Simulation summary

crystal	case	functional	remark	result
am-Ga₂O₃	Ga atom (bonded to 4 O; to 5 O without the defect; 2.20 Å from the defect) at an O vacancy holding one H (charge +1; as H on metal; the missing O was bonded to 3 Ga; nearest metals Ga at 2.0 Å, Ga at 2.0 Å, Ga at 2.2 Å, Ga at 3.1 Å and Ga at 3.3 Å)	r2SCAN meta-GGA	not checked against measurements; a learned potential made the glass; without the cell's charged background, about 0.2 eV higher per unit of positive charge; with the core hole its sign may differ	initial-state Ga 1s binding energy relative to the average for gallium in the defect-free film 0.51 eV; initial-state Ga 1s core-level shift (CLS) from the same atom's binding energy in the pristine structure 0.71 eV
Zn₂SiO₄ in non-crystalline form	reaction Zn-O + CH3OH → Zn-OCH3 + H-O of one molecule with one Zn-O bond, typical Zn–O bond of 2.01 Å, with 4 O around the attacked Zn and 1 Si plus 3 Zn on the leaving O, at angles of 95°, 123° and 135° to the bond, reactant complex	r²SCAN+rVV10	a learned potential made the glass; other bonds change too	Bader charge on Zn at the site of attack 1.32 e; QTAIM charge of the leaving O atom -1.49 e; AIM charge on the oxygen atom from the reactant molecule -1.22 e; Bader charge of the transferred hydrogen 0.64 e
clean Al(111)	band of the Mo-C stretch of C bonded to Mo and O (one mode per cell) at the reacting site after the step Mo(CO)6 → Mo(CO)5* + CO*, 1.1 nm² supercell	DFT (PBEsol)	such values missed their lab check in r2SCAN+rVV10; the product may have lower forms	harmonic frequency 415 cm⁻¹
SiHBr* dissociation to SiH* + Br* at the (321) surface of molybdenum	-	harmonic transition-state theory on r²SCAN+rVV10//rev-vdW-DF2	the same calculation in rev-vdW-DF2 missed its lab check on barriers; no saddle, as the path falls straight to the products	log10 kf(200 °C) in s⁻¹ 10.6; log₁₀(k_−1/s⁻¹), reverse step, per site with θ = 1 for each reacting adsorbate, T = 300 °C -0.3